Computed values

* orthorhombic Ca2 Mg1 Ni2 O6 in Amm2: BEEF-vdW net magnetic moment 0.16 μB/atom